Within r²SCAN+rVV10, the etch step (*O)SiF3 + HF(g) → *OH + SiF4(g) (HF breaking the last Si-O back bond) on α-cristobalite SiO2(101) with 4.9 single silanols per nm² (1.63 nm² cell) is found to have a Si-F distance at the transition state (a bond that the reaction forms) of 1.86 Å, a O-H distance at the transition state (a bond that the reaction forms) of 1.18 Å, a fluorine–hydrogen separation in the transition state for the bond that breaks of 1.20 Å, a silicon–oxygen separation in the transition state for the bond that breaks of 1.73 Å and a TS imaginary frequency (lower bound) of 792 cm^-1.
The etch step (*C)2SiF2 + HF(g) → (*C)SiF3 + *CH (HF breaking the Si-C back bond; once the site has reacted with 1 HF) on 4H-SiC(0001) with a single hydrogen atom chemisorbed on each first-layer Si atom (0.98 nm² cell) was studied in r²SCAN+rVV10 (remark: on the hexagonally stacked one of this polytype's two terraces), where its Si-F distance at the transition state (a bond that the reaction forms) equals 1.89 Å, its C-H distance at the transition state (a bond that the reaction forms) equals 1.46 Å, its fluorine–hydrogen separation in the transition state for the bond that breaks equals 1.11 Å, its silicon–carbon separation in the transition state for the bond that breaks equals 2.15 Å and its TS imaginary frequency (lower bound) equals 849 cm^-1.
The etch step (*N)2SiF2 + HF(g) + H2O(g) → (*N)SiF3 + *NH + H2O(g) (HF breaking the Si-N back bond, with H2O as the proton's relay; once the site has reacted with 1 HF) on amorphous Si3N4 with 4.3 F and 4.3 NH per nm² (at the Si that starts bonded to F at 1.58, F at 1.58, N at 1.72 and N at 1.74 Å, whose 1.72 Å bond breaks, 1.16 nm² cell) was studied in r²SCAN+rVV10 (remark: one patch of a glass that a learned potential made; one site of one small amorphous model; the saddle covers only part of the step; the surface is metastable, as it has a lower form), where its Si-F distance at the transition state (a bond that the reaction forms) equals 1.89 Å, its O-H distance at the transition state (a bond that the reaction forms) equals 1.13 Å, its N-H distance at the transition state (a bond that the reaction forms) equals 1.50 Å, its fluorine–hydrogen separation in the transition state for the bond that breaks equals 1.23 Å, its oxygen–hydrogen separation in the transition state for the bond that breaks equals 1.09 Å and its silicon–nitrogen separation in the transition state for the bond that breaks equals 1.83 Å.
Within r²SCAN+rVV10, the etch step (*Si)SiF3 + HF(g) + H2O(g) → *SiH + H2O(g) + SiF4(g) (HF breaking the last Si-Si back bond, with H2O as the proton's relay; once the site has reacted with 2 HF) on Si(100) 2×1 with both atoms of every dimer bearing one H (1.18 nm² cell) is found to have a r(Si-F) at the TS, bond formed of 1.62 Å, a r(O-H) at the TS, bond formed of 1.00 Å, a r(Si-H) at the TS, bond formed of 3.47 Å, an interatomic F-H distance in the activated complex (bond cleaved by the reaction) of 1.59 Å, an interatomic O-H distance in the activated complex (bond cleaved by the reaction) of 1.03 Å and a Si-Si interatomic distance at the saddle point, a bond the reaction breaks of 2.98 Å.